Computed values

We ran r2SCAN meta-GGA on Y<sub>4</sub>Rh<sub>2</sub>IrGa (space group No. 123) and found that its cell volume per atom is 21 Å³ per atom. We ran r2SCAN meta-GGA on Hf<sub>3</sub>Ni<sub>7</sub> (space group No. 2) and found that its cell volume per atom is 13 Å³ per atom. We ran r2SCAN meta-GGA on Zr<sub>6</sub>BSb<sub>2</sub> (space group No. 189) and found that its cell volume per atom is 21 Å³ per atom. We ran r2SCAN meta-GGA on Zr<sub>3</sub>CS<sub>3</sub> (space group No. 11) and found that its cell volume per atom is 18 Å³ per atom. When Rb<sub>3</sub>K<sub>4</sub>LiI<sub>8</sub> (space group No. 166) is calculated with r2SCAN+rVV10, the cell volume per atom is 43 Å³ per atom. We ran r2SCAN meta-GGA on Ca2RhPd3Sn4 (space group P-4m2) and found that its cell volume per atom is 22 Å³ per atom. We ran r2SCAN meta-GGA on TaNb<sub>2</sub>As (space group No. 82) and found that its cell volume per atom is 17 Å³ per atom. When KC<sub>2</sub>N<sub>2</sub>I (space group No. 12) is calculated with r2SCAN+rVV10, the cell volume per atom is 24 Å³ per atom.